At the PET-OMat-S+D3(BJ) (machine-learned potential) level, HgCd2SSe2 in P1 shows a V/N of 27.7 Å³ per atom.
According to DFT-LDA, Ca2RuAlO6 in Fm-3m (remark: not the ground state; doubtful) has a V/N of 10.4 Å³ per atom.
At the HSE06 hybrid DFT level, RbKZnSi in Amm2, no. 38 shows a V/N of 33.1 Å³ per atom.
At the MACE-MPA-0 (machine-learned potential) level, Ag₄Cu in Cmcm, no. 63 shows a V/N of 16.9 Å³ per atom.